InGaZnO₄ with an amorphous structure, O atom (bonded to 1 In, 1 Ga and 1 Zn; 2.82 Å from the defect) at interstitial H (charge -1; as a hydroxyl; nearest metals Ga at 2.4 Å, Ga at 2.4 Å, Zn at 2.6 Å, Zn at 3.1 Å and Zn at 3.1 Å) by HSE06 on r²SCAN geometries (remark: such values missed their lab check; a learned potential made the glass; metals trap two of the electrons, and in HSE06 such forms are almost never as stable as charge +1; includes a lasting rearrangement of the glass; the sign means little, as η is near 1) => ¹⁷O QCC (C_Q) 4.13 MHz